compound & symmetry & case & theory & ionisation energy [eV] \\
\hline
(111)-oriented fluorite-type barium chloride surface & - & 4.3-Å-thick slab & PBE0@PBE & 8.4 \\
(110)-oriented PbSnTe₂ surface & P4/mmm & 9.6-Å-thick slab & DFT (r2SCAN) & 4.2 \\